{"formula": "RbRhSe₂", "sg": "#166", "xc": "PET-OMat-S (machine-learned potential)", "E_form [eV/atom]": -0.7}
{"formula": "Zn₂PdNi", "sg": "#123", "xc": "PET-OMat-S (machine-learned potential)", "lowest zone-center optical phonon frequency (negative if imaginary) [cm⁻¹]": 109.9}